{"compound": "orthorhombic CaRhCu", "space_group": "Pnma", "method": "r²SCAN", "net spin moment [μB/atom]": 0.0}
{"compound": "Ba2CoO3", "space_group": "Immm", "method": "r2SCAN+rVV10", "lowest optical phonon frequency [1/cm]": 91}
{"compound": "Li2SrBr4", "space_group": "Pnma", "system": "(001) surface", "method": "r2SCAN+rVV10", "E_vac − E_VBM [eV]": 7.1}
{"compound": "orthorhombic CsCu₅Se₃", "space_group": "Pmma", "system": "plane: (0 1 0), donors: 4.5, acceptors: 4.5, bias: 0.3, permittivity: 10.8", "method": "HSE06 with spin-orbit coupling", "calculated smallest vertical gap relative to the band gap E_g [eV]": 0.03, "n-region electron density-of-states mass m_de [mₑ]": 0.54}